DFT results

formula & functional & result \\
\hline
GaAs: GaAs with 3 As added, in charge state −1, structure 1abea5 & our DFT code (PBEsol) & energy from the start 0.38 eV \\
isolated Zr atom in bulk Cu at a temperature of 325 °C & VASP (PBE) & solute-vacancy binding energy 0.336 eV; exchange barrier 0.153 eV; solute's relaxation volume 12.9 Å³; log10 of the solute's D in cm²/s -14.34 \\